## barium cerium germanide BaCeGe<sub>2</sub> (space group Cmcm, no. 63)
DFT-PBEsol results
formation energy: -0.6 eV per atom